DFT results

| Crystal | System | Method | Remark | Result |
|---|---|---|---|---|
| amorphous indium-gallium oxide (1:1 In:Ga) | O atom (neighbours Ga at 1.90 Å (which has 4 O), Ga at 2.01 Å (5 O), Ga at 2.08 Å (6 O), In at 2.25 Å (6 O); 3.87 Å from the defect) at interstitial H (charge -1; as H on metal; nearest metals In at 1.9 Å, In at 2.3 Å, In at 2.7 Å, In at 3.2 Å and Ga at 3.4 Å) | LAK on r2SCAN geometries | such values missed their lab check; a learned potential made the glass; usually not the lowest form at this charge; the sign means little, as η is near 1 | NQCC C_Q for ¹⁷O 2.70 MHz; quadrupolar asymmetry parameter ηQ 0.93 |
| amorphous InGaZnO_x (In/Ga/Zn molar ratio 2/1/1) | O atom (bonded to 1 In, 1 Ga and 2 Zn; 3.34 Å from the defect) at interstitial H (charge +1; as a hydroxyl; nearest metals In at 2.6 Å, In at 2.8 Å, Ga at 2.8 Å, In at 2.9 Å and Ga at 3.1 Å) | LAK on r2SCAN geometries | such values missed their lab check; a learned potential made the glass | NQCC C_Q for ¹⁷O -1.63 MHz |
| amorphous gallium-zinc oxide (5:1 Ga:Zn) | O atom (bonded to 3 Ga at 1.83 to 1.93 Å), no defects, quench #1 | LAK on r2SCAN geometries | such values missed their lab check; a learned potential made the glass | NQCC C_Q for ¹⁷O 6.58 MHz |
| amorphous InGaZnO4 cooled from the melt at 270 K/ps | O atom (bonded to 3 Ga at 1.83 to 1.89 Å), no defects, quench #5 | r2SCAN | such values missed their lab check; a learned potential made the glass | NQCC C_Q for ¹⁷O 5.49 MHz; quadrupolar asymmetry parameter ηQ 0.52 |
| amorphous indium-zinc oxide (1:3 In:Zn) | O atom (bonded to 1 In and 3 Zn; 3.75 Å from the defect) at an O vacancy holding two H (charge +2; as one H on metal and a hydroxyl; the missing O was bonded to 1 In and 3 Zn; nearest metals Zn at 2.0 Å, Zn at 2.3 Å, Zn at 2.4 Å, In at 2.4 Å and Zn at 3.2 Å) | r2SCAN | such values missed their lab check; a learned potential made the glass | NQCC C_Q for ¹⁷O 2.06 MHz; quadrupolar asymmetry parameter ηQ 0.78 |
| amorphous gallium-zinc oxide (1:2 Ga:Zn) | O atom (bonded to 4 Zn; 2.93 Å from the defect) at interstitial H (charge -1; as a hydroxyl; nearest metals Zn at 2.4 Å, Ga at 2.4 Å, Zn at 2.4 Å, Zn at 2.7 Å and Zn at 2.7 Å) | LAK on r2SCAN geometries | such values missed their lab check; a learned potential made the glass; metals trap two of the electrons, and in HSE06 such forms are almost never as stable as charge +1; the sign means little, as η is near 1 | NQCC C_Q for ¹⁷O -1.55 MHz |
| amorphous In-Ga-Zn oxide (In:Ga:Zn = 2:1:3) | O atom (bonded to 4 In; 3.50 Å from the defect) at interstitial H (charge -1; as a hydroxyl; nearest metals Zn at 2.4 Å, Ga at 2.5 Å, In at 2.7 Å, In at 2.7 Å and In at 2.7 Å) | HSE06 on r2SCAN geometries | such values missed their lab check; a learned potential made the glass; metals trap two of the electrons, and in HSE06 such forms are almost never as stable as charge +1; includes a lasting rearrangement of the glass | NQCC C_Q for ¹⁷O 2.71 MHz |
| amorphous InGaZnO_x (In/Ga/Zn molar ratio 3/1/2) | O atom (bonded to 1 In and 3 Zn; 2.60 Å from the defect) at an O vacancy (charge +2; the missing O was bonded to 2 In and 2 Zn; nearest metals Zn at 1.9 Å, In at 2.2 Å, In at 2.3 Å, Zn at 2.5 Å and In at 3.6 Å) | LAK on r2SCAN geometries | such values missed their lab check; a learned potential made the glass | NQCC C_Q for ¹⁷O -1.79 MHz |
| amorphous Ga-Zn oxide (Ga:Zn = 2:1) | O atom (bonded to 2 Ga and 1 Zn; 3.01 Å from the defect) at an O vacancy (charge 0; the missing O was bonded to 3 Ga; nearest metals Ga at 1.6 Å, Ga at 1.7 Å, Ga at 2.4 Å, Ga at 2.8 Å and Zn at 3.1 Å) | HSE06 on r2SCAN geometries | such values missed their lab check; a learned potential made the glass; includes a lasting rearrangement of the glass | NQCC C_Q for ¹⁷O 5.29 MHz |
| amorphous In2O3 (a-In2O3) | O atom (bonded to 4 In; 3.30 Å from the defect) at interstitial H (charge +1; as a hydroxyl; nearest metals In at 2.6 Å, In at 2.7 Å, In at 2.8 Å, In at 2.9 Å and In at 3.1 Å) | LAK on r2SCAN geometries | such values missed their lab check; a learned potential made the glass | NQCC C_Q for ¹⁷O -1.95 MHz |
| amorphous indium-zinc oxide (1:1 In:Zn) | O atom (bonded to 3 In and 1 Zn at 1.96 to 2.59 Å), no defects, quench #2 | r2SCAN | such values missed their lab check; a learned potential made the glass; the sign means little, as η is near 1 | NQCC C_Q for ¹⁷O 2.47 MHz; quadrupolar asymmetry parameter ηQ 0.92 |
| amorphous InGaZnO_x (In/Ga/Zn molar ratio 4/2/3) | O atom (bonded to 2 In, 1 Ga and 1 Zn at 1.93 to 2.17 Å), no defects, quench #6 | r2SCAN | such values missed their lab check; a learned potential made the glass; the sign means little, as η is near 1 | NQCC C_Q for ¹⁷O 2.35 MHz; quadrupolar asymmetry parameter ηQ 0.90 |
| amorphous InGaZnO_x (In/Ga/Zn molar ratio 5/1/3) | O atom (bonded to 3 In and 1 Zn at 2.07 to 2.29 Å), no defects, quench #2 | r2SCAN | such values missed their lab check; a learned potential made the glass | NQCC C_Q for ¹⁷O 2.55 MHz; quadrupolar asymmetry parameter ηQ 0.53 |
| amorphous InGaZnO_x (In/Ga/Zn molar ratio 1/3/2) | O atom (bonded to 1 In, 1 Ga and 1 Zn at 1.80 to 2.07 Å), no defects, quench #1 | r2SCAN with semicore states | such values missed their lab check; a learned potential made the glass | NQCC C_Q for ¹⁷O 3.48 MHz |
| amorphous In-Ga-Zn oxide (In:Ga:Zn = 1:1:2) | O atom (bonded to 2 In and 2 Zn; to 1 In and 2 Zn without the defect; 3.28 Å from the defect) at an O vacancy (charge +2; the missing O was bonded to 1 In, 1 Ga and 2 Zn; nearest metals Zn at 1.8 Å, In at 2.3 Å, Zn at 2.5 Å, Zn at 3.0 Å and Ga at 3.1 Å) | HSE06 on r2SCAN geometries | such values missed their lab check; a learned potential made the glass; includes a lasting rearrangement of the glass | NQCC C_Q for ¹⁷O 2.04 MHz |
| amorphous Ga2O3 (a-Ga2O3) | O atom (bonded to 3 Ga; 2.42 Å from the defect) at an O vacancy holding one H (charge +1; as H on metal; the missing O was bonded to 3 Ga; nearest metals Ga at 1.8 Å, Ga at 2.0 Å, Ga at 2.9 Å, Ga at 3.0 Å and Ga at 3.4 Å) | r2SCAN | such values missed their lab check; a learned potential made the glass | NQCC C_Q for ¹⁷O 5.35 MHz; quadrupolar asymmetry parameter ηQ 0.65 |